DFT results

crystal & space group & case & functional & remark & result \\
\hline
B2 RuTi & No. 221 & ε_[111] = -4.5%, uniaxial & SevenNet-l3i5 (machine-learned potential) & - & E$_{strain}$ 16.51 meV atom⁻¹; applied uniaxial stress (σ > 0 for tension) -8.265 GPa \\
tetragonal SnCa$_{3}$Se$_{4}$ & No. 123 & biaxially strained by -0.8% in the (001) plane & CHGNet 0.3.0 (machine-learned potential) & - & mean atomic volume 26.9 A^3/atom \\
L21 AlFe$_{2}$Nb & - & biaxially strained by +2% in the (110) plane & OFR2 & - & E$_{strain}$ 13.23 meV atom⁻¹; mean biaxial stress (tension positive) 8.580 GPa \\
orthorhombic Al$_{4}$NP$_{2}$As & No. 25 & ε_[001] = -1%, uniaxial & r²SCAN+D3(BJ)-ATM & doubtful & ε$_{∞}$ (isotropic average) 7.714; direction-averaged n(0) 2.777 \\